| Formula | Symmetry | Functional | Result |
|---|---|---|---|
| ordered Rb0.5K1.5NaP | P3m1, #156 | GGA-PBEsol | elastic constant C13 9.79 GPa; elastic constant C33 25.62 GPa; elastic constant C44 10.36 GPa; Poisson's ratio ν_H in the Hill approximation 0.246; longitudinal sound velocity v_l (polycrystalline) 3.906 km/s; polycrystalline transverse sound velocity 2.268 km/s |
| LaPtPdIn | R3m | GGA-PBEsol | elastic constant C13 63.04 GPa; elastic constant C33 103.5 GPa; elastic constant C44 31.17 GPa; orientationally averaged unscreened plasma frequency 5.030 eV; Drude plasma frequency for light polarized in the basal plane 5.655 eV; intraband plasma frequency ω_p (E ∥ c) 3.454 eV |